Ni₂Cu₃Al₃ [C2/m, monoclinic], (010) biaxial strain, ε = +3% by EAM (force field) → average volume per atom 14 Å³/atom
TbTe₂ [P4/nmm, tetragonal] by SevenNet-0 (machine-learned potential) → average volume per atom 29 Å³/atom
Ge₃SiO₈ [C2, monoclinic], (010) biaxial strain, ε = +0.8% by PET-MAD-S 1.6+D3(BJ) (machine-learned potential) → average volume per atom 14 Å³/atom
Mg4ZnCdO6 [Pm], -1% biaxial strain in the (001) plane by MACE-MPA-0 (machine-learned potential) → average volume per atom 10 Å³/atom